First-principles data

zirconium nitride iodide in I-4m2, tetragonal
functional: derived from perturbation theory for the dielectric response (r2SCAN)
greatest of the three principal refractive indices: 2.53
maximum principal value of the zirconium Born effective charge tensor: 6.99 e

Zn17V6O32 in P-1, triclinic
functional: r²SCAN
net magnetic moment μ: 0.0 μ_B/atom

Ba3Ge2O4Te3 in R3m
functional: r²SCAN
V/N: 26 Å³/atom

γ-TiCu
functional: r²SCAN
net magnetic moment μ: 0.0 μ_B/atom

PbSnI4 in P2_1/m, monoclinic
functional: r²SCAN
average electron effective mass: 0.34 m₀

Y3Au2 in P4/mbm, tetragonal
functional: r²SCAN
ΔHf: -0.8 eV/atom

cubic perovskite caesium cadmium bromide in Pm-3m, cubic
functional: r²SCAN
net magnetic moment μ: 0.0 μ_B/atom

strontium zinc oxysulfide in P6_3mc, hexagonal
functional: r2SCAN+rVV10
ΔHf: -2.0 eV/atom